Calculated properties

Compound; Case; Functional; Si-N bond distance (bond to the leaving group) [Å]; abs(ν_imag) [cm^-1]
third TS of H3PO4-promoted hydrolytic Si–N bond scission in aqueous Si(NH2)3-NHSiH3 (a molecular model of silicon nitride); "3 further explicit waters, etchant at 1 mol/L, associative path; at this point: H transfer"; B3LYP-D4/C-PCM; 1.804; 982